nickel antimonate (P4₂/mnm, no. 136), (001)-oriented surface, terminated by half a plane of NiO₂ over SbO₂, from the bulk band edges
functional: r2SCAN+U
electron affinity: 5.36 eV

C₁₄H₈AgN₅ (C2/c, no. 15), (110)-oriented surface, terminated by Ag over N, H and N, from the bulk band edges
functional: r2SCAN+rVV10
ionization potential: 5.37 eV

RuSi4P4 (P1), P vacancy, site 1a at 0.16 0.02 0.32
functional: r2SCAN with HSE06 band edges
emission width at 300 K (electron capture at charge +1): 0.32 eV

TbPdGa₂ (Cmcm, no. 63), (110)-oriented surface, terminated by 2 Ga over Pd
functional: DFT (r2SCAN)
surface energy: 1.52 J/m2

zinc-blende mercuric selenide (F-43m, no. 216), (110)-oriented surface, terminated by HgSe over HgSe
functional: r2SCAN+rVV10
outer atoms move out from slab middle (Hg): -0.62 Å
outer atoms move out from slab middle (Se): 0.22 Å

low quartz (silicon dioxide), S_O–Oᵢ complex
functional: hybrid DFT (HSE06)
binding energy (positive if they attract) (S_O(+1) + O_i(0) → S_O–O_i(+1)): 3.55 eV
binding energy (positive if they attract) (S_O(0) + O_i(0) → S_O–O_i(0)): 2.73 eV
binding energy (positive if they attract) (S_O(0) + O_i(-2) → S_O–O_i(-2)): 0.95 eV

Al₁₇O₂₁N₃ (P1, no. 1), N_O, Wyckoff position 1a (0.15, 0.9, 0.17)
functional: r2SCAN with HSE06 band edges
remark: further charges may be stable
transition level above valence band (0/-1): 1.66 eV
transition level below conduction band (0/-1): 4.21 eV

K₂NaMnO₄ (Fddd, no. 70), (101)-oriented surface, terminated by K over Na
functional: r2SCAN+U
surface energy: 0.46 J/m2

Zr3N4 (Pnma), (001) surface, ending in N over N, Zr and Zr
functional: DFT (r2SCAN)
surface energy: 2.13 J/m2

2H-MoS2 (P63/mmc), La on Mo's site
functional: DD-RSH-CAM
remark: further charges may be stable
zero phonon line (electron capture at charge 0): 1.09 eV
relaxation energy (electron capture at charge 0): 0.02 eV
emission peak if radiative (electron capture at charge 0): 1.07 eV
emission width at 300 K (electron capture at charge 0): 0.08 eV

MgIn₃ (Pm-3m, no. 221), V_Mg⁰, Mg-rich limit
functional: DFT (r2SCAN)
formation energy: 0.27 eV

Ag2NiCr3Se8 (R-3m), (01-12) surface, ending in Ag over 2 Se
functional: DFT (r2SCAN)
work function: 5.28 eV

Co2MnO6 (Cmce)
functional: r2SCAN+U+rVV10
exfoliation energy: 20.6 meV/Å²
exfoliation energy: 47 meV/atom
exfoliation energy from a better stacking: 22.2 meV/Å²
layer ionisation energy: 8.66 eV

zinc cyanamide (I-42d, no. 122), (310)-oriented surface, terminated by Zn over N, half a plane of C₂N₄, C, Zn, N and Zn
functional: DFT (r2SCAN)
surface energy: 0.61 J/m2

ordered Mg₀.₇₅Hg₀.₂₅S (Pmn2₁, no. 31), Li_Hg
functional: r2SCAN with HSE06 band edges
transition level above valence band (0/-1): 0.96 eV
transition level below conduction band (0/-1): 2.27 eV

Co₂AlSi₂ (P-3m1, no. 164), V_Si⁰, Si-rich limit
functional: DFT (r2SCAN)
remark: ends as Co on Si's site beside a vacancy of Co
formation energy: 2.41 eV

BaY₂CoO₅ (Pnma, no. 62), (100)-oriented surface, terminated by 2 O over Y, from the bulk band edges
functional: hybrid DFT (HSE06)
ionization potential: 4.69 eV

arsenopyrite-type RuSbS, V_Sb
functional: r2SCAN with HSE06 band edges
unpaired electrons (charge +1): 0.00
unpaired electrons (charge -2): 1

Bi2MnSe4 (C2/m), (101) surface, ending in Se over Se and Se
functional: r2SCAN+rVV10
moment within spheres of topmost atoms (Mn): 4.30 μB

Ta₂V₀.₇₅Co₀.₂₅O₆ (P4₂/mnm, no. 136), configurationally random alloy
functional: hybrid DFT (HSE06)
theoretical band gap: 1.59 eV

ZrGe₂O₆ (C2/c, no. 15), (110)-oriented surface, terminated by O over O and Zr
functional: DFT (r2SCAN)
surface energy: 0.89 J/m2

Ga₂GeO₄ (Ama2, no. 40), (100)-oriented surface, terminated by GeO over O, from the bulk band edges
functional: hybrid DFT (HSE06)
ionization potential: 7.31 eV

Ag₃BiCd₂O₆ (C2/m, no. 12), (110)-oriented surface, terminated by half a plane of Ag over O
functional: DFT (r2SCAN)
tensile surface stress averaged over directions: 0.5 N/m

Nb₂PdSe₄S₂ (C2/m, no. 12)
functional: r2SCAN+rVV10
layer thickness between outermost nuclei: 3.89 Å
layer spacing in the crystal: 6.16 Å
shortest contact between layers: 3.48 Å